{"compound": "silicon", "system": "Zn-Zn pair (ZnSi–ZnSi), charge +1, spin 1/2, about C2h symmetry, nucleus: Si with 4 Si at 2.33 to 2.36 Å, 3.81 Å from the atom with the most spin, mean of 4 alike", "method": "PBEsol on HSE06 geometries", "remark": "probably depends on the cell's size; sensitive to the k-mesh; the isotropic part lacks core polarization", "Si-29 contact hyperfine constant [MHz]": -0.15, "²⁹Si anisotropic hyperfine parameter b (with A∥ = a + 2b) [MHz]": -1.70}